First-principles data

compound; space group; case; method; result; measured
Al2 As6 Ga1 In3; Cm; under biaxial strain of +2.4% in the (001) plane; DFT (r2SCAN); "strong-absorption onset (α = 10 μm⁻¹) 1.972 eV; reflectivity at 589 nm 37.01 %; RI at 589 nm 3.994; imaginary refractive index (589 nm) 0.651; RI at 193 nm 1.217; imaginary refractive index (193 nm) 2.575"; -
BaSrO4; C2/m; at 12 GPa; hybrid DFT (HSE06); "strong-absorption onset (α = 10 μm⁻¹) 7.971 eV; reflectivity at 589 nm 9.615 %; RI at 589 nm 1.899; imaginary refractive index (589 nm) 0.000; RI at 193 nm 2.101; imaginary refractive index (193 nm) 0.048"; -
N6 Zn1; C2; under an applied pressure of 4 GPa; hybrid DFT (HSE06); "strong-absorption onset (α = 10 μm⁻¹) 4.659 eV; reflectivity at 589 nm 12.09 %; RI at 589 nm 2.066; imaginary refractive index (589 nm) 0.000; RI at 193 nm 3.038; imaginary refractive index (193 nm) 1.361"; -
F1 H1 Zn1; Pmn2_1; constrained to the MgHF lattice; LAK; "strong-absorption onset (α = 10 μm⁻¹) 3.908 eV; reflectivity at 589 nm 11.05 %; RI at 589 nm 1.996; imaginary refractive index (589 nm) 0.000; RI at 193 nm 1.724; imaginary refractive index (193 nm) 0.696"; -
Ag4 C4 N4 S1 Te3; Pm; -; TASK; "strong-absorption onset (α = 10 μm⁻¹) 3.689 eV; reflectivity at 589 nm 13.32 %; RI at 589 nm 2.150; RI at 193 nm 1.516; imaginary refractive index (193 nm) 1.089"; -
Al1 Au4 Ga3 Zr4; P-43m; uniaxial [001] strain of +3%; hybrid DFT (HSE06); "strong-absorption onset (α = 10 μm⁻¹) 1.331 eV; reflectivity at 589 nm 46.99 %; RI at 589 nm 5.009; imaginary refractive index (589 nm) 1.301; imaginary refractive index (193 nm) 2.128"; -
Au3 K1 Li1 Na1 P2; R3m; -; hybrid DFT (HSE06); "strong-absorption onset (α = 10 μm⁻¹) 1.353 eV; RI at 589 nm 3.037; RI at 193 nm 1.349; imaginary refractive index (193 nm) 1.436"; -
Mg3 S3 Te1 Zn1; Pm; -; DFT (r2SCAN); "strong-absorption onset (α = 10 μm⁻¹) 3.909 eV; reflectivity at 589 nm 15.84 %; RI at 589 nm 2.322; imaginary refractive index (589 nm) 0.000; RI at 193 nm 2.523; imaginary refractive index (193 nm) 1.733"; -
Hf1 O8 Ti2 Zr1; P-42m; -; DSH; "strong-absorption onset (α = 10 μm⁻¹) 4.894 eV; reflectivity at 589 nm 15.33 %; RI at 589 nm 2.287; imaginary refractive index (589 nm) 0.000; RI at 193 nm 2.839; imaginary refractive index (193 nm) 1.083"; -
oxygen; P4_2/mnm; under an applied pressure of 6 GPa; r²SCAN+D3(BJ); "strong-absorption onset (α = 10 μm⁻¹) 5.947 eV; reflectivity at 589 nm 4.770 %; RI at 589 nm 1.559; imaginary refractive index (589 nm) 0.000; RI at 193 nm 1.915; imaginary refractive index (193 nm) 0.620"; O2 (solid) at ambient pressure: refractive index 1.25 (4 K)
LuInS3; Cmc21; -; r²SCAN+D3(BJ); "strong-absorption onset (α = 10 μm⁻¹) 3.431 eV; reflectivity at 589 nm 20.03 %; RI at 589 nm 2.620; imaginary refractive index (589 nm) 0.000; RI at 193 nm 2.261; imaginary refractive index (193 nm) 1.393"; -
Zn5HgS6; P1; on the lattice of Zn5HgSe6; hybrid DFT (HSE06); "strong-absorption onset (α = 10 μm⁻¹) 3.508 eV; reflectivity at 589 nm 18.79 %; RI at 589 nm 2.530; imaginary refractive index (589 nm) 0.001; RI at 193 nm 3.079; imaginary refractive index (193 nm) 1.207"; -
ε-bismuth sesquioxide; -; -; evGW0@PBEsol; "strong-absorption onset (α = 10 μm⁻¹) 4.060 eV; reflectivity at 589 nm 16.03 %; RI at 589 nm 2.335; imaginary refractive index (589 nm) 0.000; RI at 193 nm 2.405; imaginary refractive index (193 nm) 1.591"; Bi2O3 (P21/c): refractive index 2.48 (at 580 nm)
Al1 Cl6 Fr2 K1; Fm-3m; -; hybrid DFT (HSE06); "strong-absorption onset (α = 10 μm⁻¹) 7.298 eV; reflectivity at 589 nm 6.263 %; RI at 589 nm 1.668; imaginary refractive index (589 nm) 0.000; RI at 193 nm 1.965; imaginary refractive index (193 nm) 0.064"; -
Hf1 O8 Sb2 Sr1; P-3; constrained to the SrHfP2O8 lattice; hybrid DFT (HSE06); "strong-absorption onset (α = 10 μm⁻¹) 4.914 eV; reflectivity at 589 nm 11.14 %; RI at 589 nm 2.002; imaginary refractive index (589 nm) 0.000; RI at 193 nm 2.151; imaginary refractive index (193 nm) 0.729"; -
Au1 S2 Sb1; Pnma; under an applied pressure of 3 GPa; optPBE-vdW; "strong-absorption onset (α = 10 μm⁻¹) 1.511 eV; reflectivity at 589 nm 47.49 %; RI at 589 nm 4.256; imaginary refractive index (589 nm) 2.190; RI at 193 nm 1.787; imaginary refractive index (193 nm) 1.969"; -